Simulation summary

Hg2GePbP4 in I-4, #82 was studied in hybrid DFT (HSE06), where its energy of formation equals 0.09 eV per atom. Within r²SCAN+rVV10, TiRu2Ni in P4/mmm is found to have a volume of 13.0 Å³ per atom. Within rVV10, a freestanding sheet of Hf2PtS3Se3 in Cm, #8 (1L) is found to have an ionization potential of 5.77 eV. AlVO4 in Fd-3m, #227 was studied in SCAN (remark: doubtful: it includes the strain energy of another functional's geometry), where its energy of formation equals -2.79 eV per atom. Within HSE12s, TaSnS2Se2 in P-1 is found to have a density of states within about 0.4 eV of the Fermi level of 0.282 states/eV per atom. Within DFT (PBEsol), a platinum-for-aluminum substitution in sapphire (Al2O3) (1 out of 16) is found to have a substitution energy of 9.05 eV. NaSO2Br in P21/m, #11 was studied in DFT (PBEsol), where its transverse speed of sound in a polycrystal equals 1.163 km/s and its elastic Debye temperature equals 141.7 K. Within DFT (PBEsol), a thin (001)-oriented layer of AuSn4 (approximately 10 Å thick) is found to have a work function of 4.41 eV. Within DFT (r2SCAN), Ta substituting for Nb in Hf2ZrNbN4 in Pmm2 (1 in 4) is found to have a density of states within about 0.4 eV of the Fermi level of 0.316 states/eV per atom. Hf3TiGa2Si4 in Cm, #8 was studied in BEEF-vdW, where its energy of formation equals -0.52 eV per atom. A neutral Mn-on-Zn antisite in ZnMnSiO5 in P-1 (32-atom cell) was studied in DFT (PBEsol) (remark: not the ground state), where its net spin moment of the cell equals 17 μB and its largest spin moment on one atom equals 3.979 μB. Within BEEF-vdW, a scandium-for-lutetium substitution in LuPdSn in P31m, #157 (1 out of 9) (remark: doubtful: it includes the strain energy of another functional's geometry) is found to have a substitution energy of 0.16 eV. Within hybrid DFT (HSE06), a LaNbSi3(11-20) slab in P63/mmc, #194 (t_film = 9.3 Å) (remark: doubtful: it includes the strain energy of another functional's geometry) is found to have a surface energy of 1.77 J/m². Within SCAN+rVV10, a neutral vacant molybdenum site (next to 2 S, 2 Se and 2 Te) in Mo4SSe3Te4 in P1, #1 (relative to the pure elements, supercell of 24 atoms) (remark: doubtful: it includes the strain energy of another functional's geometry) is found to have a defect formation energy of 4.23 eV. Within DFT (PBEsol), a neutral vacant oxygen site (next to 1 U) in a sheet of UB2O6 (27-atom host supercell) (remark: doubtful: the run may have ended in a false, metastable or unconverged electronic or spin state) is found to have a work function of 5.31 eV. a Zr2Sn(100) slab in P4/nmm, #129 (t_film = 8.1 Å) was studied in hybrid DFT (HSE06), where its density of states within about 0.2 eV of the Fermi level equals 0.962 states/eV per atom.